{"compound": "Ag₂RuW", "space_group": "Cmcm", "method": "sX-LDA", "electronic density of states near the Fermi level (within about 0.2 eV) [states/eV per atom]": 0.444}